We ran r²SCAN on In2 Pd8 Se1 (Immm) and found that its worst-axis resistivity scaling figure of merit ρ$_0$ × λ is 24.5 ×10⁻¹⁶ Ω m².
We ran r²SCAN on ordered PtIn$_{0.5}$Al$_{0.5}$ (P6$_3$/mmc) and found that its worst-axis resistivity scaling figure of merit ρ$_0$ × λ is 18.8 ×10⁻¹⁶ Ω m².
We ran r²SCAN on Pt1 Ti6 Zn5 (Cmmm) and found that its worst-axis resistivity scaling figure of merit ρ$_0$ × λ is 20.4 ×10⁻¹⁶ Ω m².
When Pd13As2 (P-1) is calculated with r²SCAN, the worst-axis resistivity scaling figure of merit ρ$_0$ × λ is 17.5 ×10⁻¹⁶ Ω m².